1. gaseous MoMeF5, name: pentafluoro(methyl)molybdenum: binary-encounter-Bethe (BEB) theory on Hartree-Fock orbitals with an ωB97M-V threshold (remark: not checked against measurements; Hartree-Fock's electronic state may differ from DFT's) peak electron-impact total ionization cross section (TICS) 10.4 Å², electron energy at the ionization cross section maximum 116 eV